r2SCAN meta-GGA gives tetragonal intermetallic TiAgZn2 in P4/mmm a log-log slope of magnetic moment versus volume of 0.86 and a B of 111 GPa.
r2SCAN meta-GGA predicts that tetragonal Fe2CoAlC (iron cobalt aluminum carbide) in P4/mmm has a log-log slope of magnetic moment versus volume of 1.79 and a B of 169 GPa.
r2SCAN+rVV10 predicts that Ba5As2 in C2/c has a log-log slope of magnetic moment versus volume of 0.21 and a B of 19.2 GPa.
r2SCAN meta-GGA predicts that monoclinic Y2Cr4Al3C3 (yttrium chromium aluminum carbide) in C2/c has a log-log slope of magnetic moment versus volume of 1.73 and a B of 125 GPa.
r2SCAN+U predicts that monoclinic Ni3MnP4O16 in Pm has a log-log slope of magnetic moment versus volume of 0.81 and a B of 74.0 GPa.
r2SCAN meta-GGA predicts that TaVPd6 in P4/mmm has a log-log slope of magnetic moment versus volume of 0.67 and a B of 195 GPa.
r2SCAN meta-GGA gives orthorhombic intermetallic Ca2Y in Cmcm a log-log slope of magnetic moment versus volume of 0.12 and a B of 23.5 GPa.
r2SCAN meta-GGA gives monoclinic intermetallic Sc4FeAu in C2/c a log-log slope of magnetic moment versus volume of 1.09 and a B of 68.2 GPa.
r2SCAN meta-GGA gives orthorhombic intermetallic Pr3Mn4Sn4 in Immm (remark: 4f moments left out) a log-log slope of magnetic moment versus volume of 0.38 and a B of 68.5 GPa.
r2SCAN meta-GGA gives tetragonal ordered Ba0.05Sr0.75Ca0.2 in P4/mmm a log-log slope of magnetic moment versus volume of 1.47 and a B of 12.1 GPa.
r2SCAN meta-GGA gives orthorhombic intermetallic VCoAl in Cmcm a log-log slope of magnetic moment versus volume of 8.19 and a B of 174 GPa.
r2SCAN meta-GGA gives cubic intermetallic MnFe3Co4 in Im-3m a log-log slope of magnetic moment versus volume of 0.31 and a B of 201 GPa.